Calculated properties

We ran PBE+D3(BJ) on SnPtS2Se2 (space group Pm) ((001) plane strained biaxially by +4.5%) and found that its longest distance from Pt to its first shell of neighbours is 2.541 Å and its strain normal to the (001) plane is -7.931 %.
We ran DFT (PBE) on Pt2Ni2GeSi3 (space group Pm) ((100) plane strained biaxially by -2%) and found that its longest distance from Pt to its first shell of neighbours is 2.975 Å and its strain normal to the (100) plane is 2.124 %.
When LaYPt4Si4 (space group Cmmm) (uniaxially strained by -1% along [100]) is calculated with r2SCAN meta-GGA, the longest distance from Pt to its first shell of neighbours is 2.745 Å and the mean transverse strain is 0.436 %.
When Pt4SiGe3 (space group Pm) ((001) plane strained biaxially by +2%) is calculated with r2SCAN meta-GGA, the longest distance from Pt to its first shell of neighbours is 3.083 Å and the strain normal to the (001) plane is -2.013 %.
When Pt4GeSi3 (space group Pm) (uniaxially strained by +1.6% along [010]) is calculated with DFT (PBE), the longest distance from Pt to its first shell of neighbours is 3.038 Å and the mean transverse strain is -0.598 %.
When Pt5Ni3Ge2Si6 (space group Pm) (uniaxially strained by -1.2% along [100]) is calculated with DFT (PBE), the longest distance from Pt to its first shell of neighbours is 2.954 Å and the mean transverse strain is 0.433 %.
When Pd2NiPtGe4 (space group Pm) ((001) plane strained biaxially by -0.8%) is calculated with DFT (PBEsol), the longest distance from Pt to its first shell of neighbours is 2.947 Å and the strain normal to the (001) plane is 0.978 %.
We ran DFT (PBEsol) on ZrPtSi (space group Pnma) ((001) plane strained biaxially by +3%) and found that its longest distance from Pt to its first shell of neighbours is 2.621 Å and its strain normal to the (001) plane is -1.928 %.